| Compound | System | Functional | Remark | Result |
|---|---|---|---|---|
| amorphous phase of In-Ga-Zn-O with 3:2:1 cation stoichiometry | In atom (bonded to 6 O; 3.54 Å from the defect) at interstitial H (charge -1; as a hydroxyl; nearest metals Ga at 2.3 Å, Ga at 2.5 Å, In at 2.6 Å, In at 3.1 Å and In at 3.2 Å) | r2SCAN | such values missed their lab check, which had only other elements; a learned potential made the glass; metals trap two of the electrons, and in HSE06 such forms are almost never as stable as charge +1; includes a lasting rearrangement of the glass | ¹¹⁵In quadrupolar coupling constant C_Q -193 MHz; quadrupolar asymmetry parameter η_Q 0.27 |
| non-crystalline In-Zn oxide of metal composition In:Zn = 1:1 | In atom (bonded to 6 O; 2.90 Å from the defect) at interstitial H (charge +1; as a hydroxyl; nearest metals Zn at 2.2 Å, In at 2.6 Å, In at 2.7 Å, In at 2.7 Å and In at 2.9 Å) | HSE06 on r2SCAN geometries | such values missed their lab check, which had only other elements; a learned potential made the glass; the sign means little, as η is near 1 | ¹¹⁵In quadrupolar coupling constant C_Q 118 MHz |
| amorphous In-Zn oxide (In:Zn = 5:1) | In atom (bonded to 5 O; 3.07 Å from the defect) at interstitial H (charge -1; as a hydroxyl; nearest metals Zn at 2.5 Å, Zn at 2.7 Å, In at 2.8 Å, In at 2.8 Å and In at 2.9 Å) | r2SCAN | such values missed their lab check, which had only other elements; a learned potential made the glass; it may ionize in a larger cell; metals trap two of the electrons, and in HSE06 such forms are almost never as stable as charge +1 | ¹¹⁵In quadrupolar coupling constant C_Q 209 MHz; quadrupolar asymmetry parameter η_Q 0.35 |
| amorphous In-Ga oxide (In:Ga = 3:1) | In atom (bonded to 5 O; 3.91 Å from the defect) at interstitial H (charge +1; as a hydroxyl; nearest metals In at 2.4 Å, In at 2.6 Å, In at 2.6 Å, In at 2.8 Å and In at 2.9 Å) | HSE06 on r2SCAN geometries | such values missed their lab check, which had only other elements; a learned potential made the glass | ¹¹⁵In quadrupolar coupling constant C_Q 269 MHz |
| amorphous phase of In-Ga-Zn-O with 5:1:3 cation stoichiometry | In atom (with a share of the trapped electrons; neighbours O at 2.16, 2.17 and 2.57 Å; H at 1.74 Å; nearest metal In at 2.76 Å; 1.53 Å from the defect) at an O vacancy with one H 2.4 Å away (charge -1; as H on metal; the missing O was bonded to 2 In, 1 Ga and 1 Zn; the metals nearest to the vacant site are In at 1.5 Å, In at 1.8 Å, Zn at 2.6 Å, Ga at 2.9 Å and Zn at 3.7 Å) | r2SCAN | such values missed their lab check, which had only other elements; a learned potential made the glass; it may ionize in a larger cell; metals trap two of the electrons, and in HSE06 such forms are almost never as stable as charge +1 | ¹¹⁵In quadrupolar coupling constant C_Q -384 MHz; quadrupolar asymmetry parameter η_Q 0.60 |
| amorphous In-Zn oxide (In:Zn = 2:1) | In atom (bonded to 5 O; 3.67 Å from the defect) at an O vacancy holding one H (charge +1; as H on metal; the missing O was bonded to 2 In and 2 Zn; nearest metals Zn at 1.8 Å, Zn at 2.0 Å, In at 2.1 Å, In at 3.0 Å and In at 3.7 Å) | r2SCAN | such values missed their lab check, which had only other elements; a learned potential made the glass; includes a lasting rearrangement of the glass | ¹¹⁵In quadrupolar coupling constant C_Q 164 MHz; quadrupolar asymmetry parameter η_Q 0.14 |
| non-crystalline In-Zn oxide of metal composition In:Zn = 1:3 | In atom (bonded to 5 O; 2.98 Å from the defect) at an O vacancy holding two H (charge +2; as one H on metal and a hydroxyl; the missing O was bonded to 1 In and 3 Zn; nearest metals In at 1.9 Å, Zn at 2.2 Å, Zn at 2.2 Å, Zn at 2.3 Å and In at 3.3 Å) | r2SCAN | such values missed their lab check, which had only other elements; a learned potential made the glass; the sign means little, as η is near 1 | ¹¹⁵In quadrupolar coupling constant C_Q 84 MHz; quadrupolar asymmetry parameter η_Q 0.90 |
| amorphous phase of In-Ga-Zn-O with 1:2:1 cation stoichiometry | In atom (bonded to 6 O; to 7 O without the defect; 2.33 Å from the defect) at an O vacancy (charge 0; the missing O was bonded to 1 In and 2 Ga; nearest metals Ga at 1.5 Å, Ga at 1.6 Å, In at 2.3 Å, Zn at 2.9 Å and Zn at 2.9 Å) | r2SCAN | such values missed their lab check, which had only other elements; a learned potential made the glass | ¹¹⁵In quadrupolar coupling constant C_Q -139 MHz; quadrupolar asymmetry parameter η_Q 0.89 |
| amorphous In-Ga oxide (In:Ga = 1:1) | In atom (bonded to 5 O at 2.04 to 2.24 Å), defect-free, quenched sample 6 | LAK on r2SCAN geometries | such values missed their lab check, which had only other elements; a learned potential made the glass | ¹¹⁵In quadrupolar coupling constant C_Q 312 MHz |
| amorphous In-Ga oxide (In:Ga = 2:1) | In atom (bonded to 6 O and 1 H; to 6 O without the defect; 2.13 Å from the defect) at interstitial H (charge -1; as H on metal; nearest metals In at 1.8 Å, In at 2.0 Å, In at 2.1 Å, Ga at 3.2 Å and In at 3.5 Å) | r2SCAN | such values missed their lab check, which had only other elements; a learned potential made the glass; usually not the lowest form at this charge | ¹¹⁵In quadrupolar coupling constant C_Q -222 MHz; quadrupolar asymmetry parameter η_Q 0.36 |
| non-crystalline In-Ga oxide of metal composition In:Ga = 1:2 | In atom (bonded to 6 O; to 5 O without the defect; 2.96 Å from the defect) at interstitial H (charge -1; as a hydroxyl; nearest metals In at 2.5 Å, In at 2.5 Å, Ga at 2.5 Å, Ga at 2.6 Å and In at 2.6 Å) | HSE06 on r2SCAN geometries | such values missed their lab check, which had only other elements; a learned potential made the glass; metals trap two of the electrons, and in HSE06 such forms are almost never as stable as charge +1 | ¹¹⁵In quadrupolar coupling constant C_Q -241 MHz |
| amorphous phase of In-Ga-Zn-O with 2:1:3 cation stoichiometry | In atom (bonded to 6 O; 3.69 Å from the defect) at interstitial H (charge -1; as H on metal; nearest metals Zn at 1.5 Å, Zn at 1.8 Å, Zn at 1.9 Å, Zn at 2.9 Å and Zn at 3.4 Å) | LAK on r2SCAN geometries | such values missed their lab check, which had only other elements; a learned potential made the glass; usually not the lowest form at this charge; includes a lasting rearrangement of the glass | ¹¹⁵In quadrupolar coupling constant C_Q 246 MHz |